Simulation summary

formula & case & theory & remark & E$_{seg}$ (best site, relative to the matching site in bulk CuAl$_{2}$, negative if bound) [eV] \\
\hline
Al substituting for Cu at the Σ5 (310)[001] symmetric tilt grain boundary in θ-CuAl2 & 1.1 solute atoms per nm² & RPBE & not checked against measurements; may include another fault beside the boundary; the solute's site lies off the boundary plane & -0.01 \\